Q: What does r2SCAN+rVV10 with HSE06 band edges + a hydrogenic model with r2SCAN's band mass give for the point defect Naᵢ in zinc-blende indium phosphide (optimal growth conditions for doping, Na at -0.6 eV on a chemical-potential scale where the pure element is 0) (remark: a lower state may be missing; not checked against measurements)?
A: The E_form at the VBM (q = 0) is 1.22 eV.

Q: What does CCSD(T)//ωB97X-D3(BJ) give for the gas-phase bond fission of AlHF yielding AlF + H (remark: not checked against measurements)?
A: The bond cleavage energy at 0 K is 1.37 eV.